{"formula": "Pb4S3F2", "sg": "R-3m", "xc": "HSE06 with spin-orbit coupling", "signed inversion gap at the HSE06 level (positive if normal, negative if inverted) [eV]": -0.21}